DFT results

NiSi2 deposition by thermal ALD on (111)-oriented, silicon-terminated NiSi2 exposed to bis(cyclopentadienyl)nickel(II) and then SiH3N(CH3)2 in each cycle, doses: 10 Pa for 2 s then 100 Pa for 10 s, with 5 s purges by a mean-field microkinetic model on optB88-vdW//rev-vdW-DF2 (worse than guessing on published processes) (remark: this model missed its lab check; growth from the precursor alone may be false; the model has no sink for the precursor's carbon, so any that stays limits growth; self-limited growth) => net per-cycle Ni growth at 400 °C 3.9 atoms/nm², net per-cycle Si growth at 400 °C 7.8 atoms/nm²